| Compound | Space group | Functional | Remark | Net magnetic moment [μB per atom] |
|---|---|---|---|---|
| Cu2ZnGeTe2S2 | P1 | r²SCAN+rVV10 | - | 0.00 |
| Cs2Pd3S4 | Fmmm | PBEsol | - | 0.00 |
| RbPt3In5Ga | P3m1 | r²SCAN+rVV10 | - | 0.00 |
| YTi31C32 | Pm-3m | r2SCAN | - | 0.00 |
| In2Ti4O9 | P-1 | r²SCAN+rVV10 | - | 0.00 |
| Hf3Ta2W2B6C4 | P-6m2 | r2SCAN | - | 0.00 |
| Cu2In3 | P-3m1 | r2SCAN | - | 0.00 |
| Zr15Co13Bi15 | R3m | r2SCAN | - | 0.00 |
| Sc2Pd6Be | Fm-3m | r2SCAN | - | 0.00 |
| Cs2Cu2SnS4 | Fddd | r²SCAN+rVV10 | - | 0.00 |
| BaCa4Pt2In | C2/m | r2SCAN | - | 0.00 |
| HoNi4In | F-43m | r2SCAN | 4f moments left out | 0.00 |
| BaNiO2 | Pnma | r2SCAN | - | 0.00 |
| lanthanum platinum borocarbide (LaPt2B2C) | I4/mmm | r2SCAN | - | 0.00 |
| BaAgP | P63/mmc | r²SCAN+rVV10 | - | 0.00 |
| Zr2NbSi2 | C2/m | r2SCAN | - | 0.00 |